- zinc monoselenide, Li-vacancy pair (Li_Zn–V_Se), charge -1, atom: Se with 3 Zn at 2.41 Å and 1 Li at 2.47 Å, 2.5 Å from the defect: DFT (r2SCAN) (remark: the vacancy's electrons may be shared out unevenly) ground-state partial charge on selenium from Bader analysis -0.92 e, Bader charge difference Δq of Se (defective minus pristine crystal) -0.12 e